At the PBE level, a sheet of MoReS4 shows a work function of 4.46 eV. According to vdW-DF2, a two-dimensional (2D) nanosheet of GeSb2S4 (at the lattice parameters of GeSb2Se4) (remark: doubtful) has a work function of 6.63 eV. According to PBEsol, a sheet of Mo4SSeTe6 (-3% biaxial strain in its plane) (remark: doubtful) has a work function of 4.62 eV. According to r2SCAN, a two-dimensional (2D) nanosheet of Nb2CO2 (biaxial strain ε∥ = +2%) has a work function of 5.62 eV. According to PBE, a sheet of Fe2AsCl (+1.6% uniaxial strain along a shortest lattice vector, other dimensions held) (remark: doubtful) has a work function of 5.12 eV. According to LDA, a two-dimensional (2D) nanosheet of W2TaS5Se (remark: doubtful) has a work function of 5.73 eV. At the PBEsol level, a two-dimensional (2D) nanosheet of NiSb2Te4 shows a work function of 4.32 eV. At the WC level, a two-dimensional (2D) nanosheet of SnZrS2Te2 (biaxial strain ε∥ = +0.75%) (remark: doubtful) shows a work function of 5.05 eV. According to PBEsol, a two-dimensional (2D) nanosheet of WMo3SeTe7 (biaxial strain ε∥ = +1%) (remark: doubtful) has a work function of 4.57 eV. At the rSCAN level, a two-dimensional (2D) nanosheet of GaSbSeTe2 (remark: doubtful) shows a work function of 4.66 eV. At the HSE06 level, a two-dimensional (2D) nanosheet of WSe2 (uniaxial ΔL/L0 = +6% along the in-plane direction orthogonal to a shortest lattice vector) shows a work function of 5.05 eV. At the PBE level, a two-dimensional (2D) nanosheet of HfSnS2Te2 (uniaxial ΔL/L0 = +1.5% along the in-plane direction orthogonal to a shortest lattice vector) (remark: doubtful) shows a work function of 5.30 eV. According to r2SCAN, a two-dimensional (2D) nanosheet of TiCl2 has a work function of 4.10 eV. At the LDA level, a two-dimensional (2D) nanosheet of TiOCl (biaxial strain ε∥ = -1.2%) shows a work function of 5.34 eV. According to r2SCAN+SOC, a sheet of Ta4TiS10 has a work function of 6.03 eV. According to PBEsol, a two-dimensional (2D) nanosheet of HfZrSn2Se8 (remark: doubtful) has a work function of 5.81 eV.